First-principles data

Task: estimate the TPSS result for CuNiO2 (space group P-4m2).
Answer: average DOS within approximately ±0.2 eV of the Fermi level 0.612 states/eV per atom

Q: What does PET-MAD-S 1.6 (machine-learned potential) give for GeSi9C4 (space group Cm, monoclinic)?
A: The Debye temperature Θ_D from the average sound velocity is 732.6 K.

Q: What does HSE give for MoSn2S6 (space group C2/m, monoclinic) (-3.6% biaxial strain in the (001) plane)?
A: The total magnetic moment per atom is 0.22 Bohr magnetons per atom.

Task: estimate the PET-OMat-S (machine-learned potential) result for HfTaGeO6 (space group Imm2) (at 15 GPa).
Answer: V/N 9.9 Å^3/atom

Q: What does GGA-PBEsol give for CoPd3B2 (space group Fmm2, orthorhombic)?
A: The total magnetic moment per atom is 0.19 Bohr magnetons per atom.

Task: estimate the PBE+D3(BJ) result for CsPbClBr2 (space group P4/mmm, tetragonal) (-4.5% uniaxial strain along [100]).
Answer: V/N 38.5 Å^3/atom

Task: estimate the GGA-PBE result for layered hexagonal AlN (space group P63/mmc) (+1.2% uniaxial strain along [0001]).
Answer: energy relative to the unstrained structure 0.831 meV per atom and uniaxial stress (tension positive) 2.297 GPa

Q: What does GGA-PBEsol give for Mg4Hf2SnSiN8 (space group P1, triclinic) (remark: doubtful: it includes the strain energy of another functional's geometry)?
A: The ΔE_f is -1.07 eV atom⁻¹.

Task: estimate the PBE+D3(BJ) result for TiReS3Se (space group P3m1) (at 1.5 GPa).
Answer: a-axis length 3.272 angstrom, c 11.56 angstrom, mass per unit volume 6.338 g/cc, avg. NN distance r_NN 2.415 angstrom, minimum first-shell distance around S 2.388 angstrom and maximum first-shell S–neighbour separation r_max 2.395 angstrom

Q: What does GGA-PBEsol give for GaSb?
A: The V/N is 28.5 Å^3/atom.

Q: What does PET-OMAD-S+D3(BJ) (machine-learned potential) give for zinc-blende CuCl (space group F-43m) (+4.5% uniaxial strain along [110])?
A: The energy relative to the unstrained structure is 2.338 meV per atom and the uniaxial stress (tension positive) is 1.098 GPa.

Q: What does GGA-PBEsol give for Li2TaNbO6 (space group C2/m, monoclinic) (remark: doubtful)?
A: The directionally averaged hole effective mass (harmonic mean) is 1.484 m0.

Task: estimate the MACE-MPA-0 (machine-learned potential) result for RhCuAl4 (space group I422, tetragonal) (-1% uniaxial strain along [110]).
Answer: energy relative to the unstrained structure 0.822 meV per atom and uniaxial stress (tension positive) -1.716 GPa

Q: What does GGA-PBE give for Fe3PtPdNi (space group Amm2, orthorhombic) (+0.8% uniaxial strain along [100])?
A: The average DOS within approximately ±0.4 eV of the Fermi level is 0.796 states/eV per atom, the spin polarization near E_F is -53.40 %, the largest local spin magnetic moment μ_spin is 2.925 μ_B, the energy relative to the unstrained structure is 0.572 meV per atom and the uniaxial stress (tension positive) is 1.931 GPa.

Task: estimate the GGA-PBE result for HfZrMo4 (space group F-43m, cubic) (at 15 GPa).
Answer: V/N 17.0 Å^3/atom

Q: What does GGA-PBE give for Hf3ZrO8 (space group P-4m2, tetragonal)?
A: The lowest Γ-point phonon frequency excluding acoustic modes (imaginary reported as negative) is 17.63 cm⁻¹.

Q: What does rev-vdW-DF2 give for Cd2ZnF6 (space group Immm, orthorhombic)?
A: The m_e* is 0.37 m0.

Q: What does MACE-MPA-0 (machine-learned potential) give for WMn (space group Pm-3m, cubic) (remark: without LO-TO splitting)?
A: The ω_max(Γ) is 134 cm⁻¹.

Q: What does GGA-PBE give for YAl3N4 (space group Cmmm, orthorhombic) (+3% biaxial strain in the (001) plane)?
A: The maximum first-shell Al–neighbour separation r_max is 2.213 angstrom and the out-of-plane strain ε_⊥ for the (001) orientation is -1.228 %.

Task: estimate the GGA-PBE result for Sc3InAl2N6 (space group P4mm) (+1.6% biaxial strain in the (001) plane).
Answer: a-axis length 3.204 angstrom, c 13.01 angstrom, mass per unit volume 4.821 g/cc, avg. NN distance r_NN 2.071 angstrom, minimum first-shell distance around N 2.020 angstrom and maximum first-shell N–neighbour separation r_max 2.428 angstrom

Task: estimate the WC result for Cu2SiP2Cl2 (space group Fmm2, orthorhombic) (remark: doubtful: it includes the strain energy of another functional's geometry).
Answer: ΔE_f -0.20 eV atom⁻¹

Task: estimate the LDA result for Hf5NbCN5 (space group P3m1, trigonal) (at 8 GPa).
Answer: average DOS within approximately ±0.4 eV of the Fermi level 0.291 states/eV per atom

Q: What does GGA-PBEsol give for AgVS2 (space group C2/m, monoclinic)?
A: The mass per unit volume is 5.647 g/cc, the avg. NN distance r_NN is 2.342 angstrom, the a-axis length is 5.423 angstrom, the unit-cell parameter b is 3.133 angstrom, the c is 7.924 angstrom and the conventional unit-cell parameter β is 103.2 degrees.

Task: estimate the GGA-PBE result for MgTiO3 (space group I4/mcm, tetragonal) (remark: doubtful).
Answer: directionally averaged hole effective mass (harmonic mean) 0.647 m0